First-principles data

HSE06-D3(BJ)//r²SCAN+rVV10 with a ωB97M-V cluster correction gives the reaction O-BCl2* + N2H4 → O-BCl(NHNH2)* + HCl (co-reactant's ligand exchange; following O-H* + BCl3 → O-BCl2* + HCl; the grafted B is bonded to one O of the surface) on α-cristobalite SiO2(101) with 4.9 single silanols per nm² (1.63 nm² cell) (remark: not checked against measurements) a pre-reaction adsorption energy (negative = energetically favorable) of -1.74 eV and an overall reaction energy ΔE (isolated reactants → isolated products) of -0.40 eV.
rev-vdW-DF2//r²SCAN+rVV10 gives the etch step ClF(g) → Cl (on the site's neighbour Si and a further Si) + F (on the site's own Si), with the surface's Si-Si parted, and Si-Cl formed (the first reaction of ClF near the Si-Si dimer bond of (*Si)2(*SiCl)SiCl) on Si(100)-(2×1), with one Cl on each dimer atom (1.18 nm² cell) (remark: not checked against measurements) an energy of adsorption before reaction (negative = favourable) of -0.22 eV.
HSE06-D3(BJ)//r²SCAN+rVV10 predicts that the reaction Si2Cl6(g) → Si2Cl5* + Cl* (dissociative adsorption; the two halves go to facing atoms of two dimer rows) at whichever two nearby dimer atoms give the lowest path (bare Ge and bare Ge) on clean Ge(001)-(2×1) surface (2.56 nm² cell) (remark: not checked against measurements) has a ΔE_ads before reaction (negative if bound) of -1.01 eV, a reaction energy ΔE, separated reactants → product of -1.78 eV and an energy of reaction from isolated reactants to product, at the best site identified of -2.29 eV.
r²SCAN+rVV10 predicts that the reaction N-H* + Ti(OMe)4 → N-Ti(OMe)3* + MeOH (first ligand exchange) on β-Si3N4(0001) with 6.0 NH2 and 6.0 NH per nm² (1.50 nm² cell) (remark: not checked against measurements) has a pre-reaction adsorption energy (negative = energetically favorable) of -0.98 eV, an overall reaction energy ΔE (isolated reactants → isolated products) of 0.09 eV, a ΔE_rxn from separated reactants to products still adsorbed on the surface of -0.50 eV and a desorption energy of the gas-phase product of 0.59 eV.